First-principles data

According to HSE06@PBE, HfZr3O8 (space group #38) has a calculated widest band gap in the vicinity of the Fermi level of 6.174 eV and a calculated E_LUMO − E_HOMO of 6.174 eV.
According to rev-vdW-DF2, a neutral aluminum vacancy defect in AlB3N4 (space group #6) (32-atom cell) (remark: doubtful: the moment doesn't fit the electron count, so bands are partly filled on this k-mesh) has a total spin moment per cell of 0.742 Bohr magnetons and a maximum atom-resolved spin moment of 0.077 Bohr magnetons.
According to GGA-PBEsol, WN (space group #194) has a lattice constant a of 2.823 Å, a lattice parameter c of 5.751 Å, a mass density of 16.55 g/cm3, a mean distance to the closest neighbouring atom of 2.173 Å and a shortest interatomic distance d_min of 2.173 Å. In experiments on WN (phase not stated), the density is 15940 kg/m³.
According to MACE-MPA-0 (machine-learned potential), a neutral Sn interstitial in SnMoS4 (space group P-6m2) (24-atom cell, from the pure elements) (remark: doubtful: it includes the strain energy of another functional's geometry) has a formation energy of 1.15 eV.
According to PW91, a (0 1 0)-oriented surface of In2GaSb3 (space group #44) (13.8 Å film) has an electron affinity χ of 4.08 eV.
At the GGA-PBEsol level, In3AlGa2P3As3 (space group #8) shows a Hill-averaged shear modulus GH of 35.12 GPa, an aggregate Young's modulus Y (VRH) of 89.68 GPa, a largest normal-mode wavenumber at the simulation cell's Brillouin-zone center of 361.4 cm^-1 and an energy of mixing ΔE_mix (reference states: InAlPAs and InGaPAs, both in space group R3m) of 1.038 meV atom⁻¹.
According to DFT-LDA, a (10-10)-oriented surface of bromellite (BeO) (9.3 Å film) has an electron affinity χ of 0.70 eV. In experiments on BeO (P63mc), the electron affinity is 1.5 eV.
According to GGA-PBEsol, a neutral hydrogen interstitial in MoB4 (space group #71) (40-atom cell) has a DOS near EF (about ±0.4 eV) of 0.110 states/eV per atom.
At the r2SCAN+rVV10 level, a two-dimensional crystal of SnPb3O4 (space group #107) (3 layers) shows a cleavage energy of 0.52 J/m2.
At the RPBE level, Ag2PbSiS4 (space group #39) (remark: doubtful: the gap is so narrow that the bands may be inverted) shows an electron effective mass of 0.48 m_e.
At the GGA-PBE level, a (0 1 0)-oriented surface of Ni2GeSi (space group #31) (5.3 Å film) shows a DOS near EF (about ±0.2 eV) of 0.769 states/eV per atom.
At the DFT-LDA level, a (0 1 0)-oriented surface of TiSiO4 (space group #65) (6.2 Å film) shows a calculated band gap of 1.41 eV.